Computed values

formula; case; theory; remark; barrier height measured from the adsorbed state [eV]
α-cristobalite SiO2(101) with 4.9 single silanols per nm²; etch step (*O)3Si(OH) + HF(g) + HF(g) → (*O)3SiF + HF(g) + H2O(g) (HF replacing OH, with a second HF as the proton's relay), 1.63 nm² cell; ωB97M-V//r²SCAN+rVV10 with a CCSD(T) cluster correction; r2SCAN+rVV10 missed its lab check on barriers; 1.17